First-principles data

* CaTe [Pm-3m], at 1.5 GPa: r²SCAN+rVV10 ΔH relative to the NiAs structure type 282.9 meV atom⁻¹